With r2SCAN, we obtain for the (2 2 1) facet of CsCl-type CoTi a work function φ of 3.59 eV. With r2SCAN, we obtain for the (0001) facet of InPd2Se3 in P-3m1 a work function φ of 4.74 eV. With r2SCAN, we obtain for the (0 1 1) facet of AlMn5Ti6 in Immm a work function φ of 3.64 eV. With r2SCAN+rVV10, we obtain for the (1 0 0) facet of Al5Se8 in F-43m a work function φ of 5.90 eV. Calculations on the (0 1 2) facet of AuLaCaSi3 in Fmmm with r2SCAN yield a work function φ of 3.61 eV. With r2SCAN+rVV10, we obtain for the (0 2 1) facet of GaPt4BaGe in Cmmm a work function φ of 3.37 eV. Calculations on the (2 1 0) facet of AlSr2Ge3 in Pnma with r2SCAN yield a work function φ of 3.58 eV. Calculations on the (221) surface of A15 Nb3Al in Pm-3n with r2SCAN+rVV10 yield a work function φ of 3.98 eV. Calculations on the (3 1 0) facet of HgMg4 in I4/m with r2SCAN yield a work function φ of 3.67 eV. With r2SCAN, we obtain for the (1 1 1) facet of OsReHf2 in Fm-3m a work function φ of 4.03 eV. With r2SCAN, we obtain for the (1 1 0) facet of In4AgBa in Cmcm a work function φ of 3.14 eV. Calculations on the (1 3 1) facet of VTa2C3 in C2/m with r2SCAN yield a work function φ of 3.78 eV. Calculations on the (3 1 2) facet of cubic V2AlO4 with r2SCAN yield a work function φ of 3.51 eV. With r2SCAN, we obtain for the (310) surface of PrRh2Zn4 in P42/mnm a work function φ of 3.75 eV. With r2SCAN, we obtain for the (3 2 1) facet of PdTa3 in Pm-3n a work function φ of 4.04 eV. With r2SCAN, we obtain for the (1 3 1) facet of ZrSi2-type HfGe2 a work function φ of 4.40 eV. Calculations on the (11-22) facet of Sn3Y5 in P63/mcm with r2SCAN yield a work function φ of 3.54 eV. With r2SCAN, we obtain for the (1 0 0) facet of InPt3Mg2 in Cmmm a work function φ of 4.30 eV. Calculations on the (1 1 1) facet of BiAuPd2 in P4/mmm with r2SCAN+rVV10 yield a work function φ of 4.56 eV. In the lab, ZrN (Fm-3m) shows a work function of 3.9 eV. Calculations on the (1 0 0) facet of B1 ZrN with r2SCAN yield a work function φ of 2.10 eV. Calculations on the (102) surface of CsCu4S3 in P4/mmm with r2SCAN yield a work function φ of 4.21 eV. With r2SCAN, we obtain for the (11-20) surface of ZrTiAl in P63/mmc a work function φ of 4.20 eV. With PBEsol, we obtain for the (1 0 1) facet of Ti5Si4 in P41212 a work function φ of 4.60 eV. With r2SCAN+rVV10, we obtain for the (0001) facet of Bi3CuLa5 in P63/mcm a work function φ of 2.67 eV.